Compound	System	Functional	Remark	Transition level above valence band of amorphous Al2O3 (0/-1) [eV]
O vacancy with added F near the amorphous Al₂O₃/amorphous SiO₂ interface	2.1 Å into the amorphous Al2O3 from interface 1	TASK	one site in one model; a metastable level in HSE06; includes a wider rearrangement of the stack; the same calculation in HSE06 missed its lab check	3.68